Simulation summary

According to r2SCAN+rVV10, Sb substituting for Si in Ge3Si3N8 [P-6] (1 in 6) (remark: doubtful: it includes the strain energy of another functional's geometry) has a substitution energy of 6.65 eV.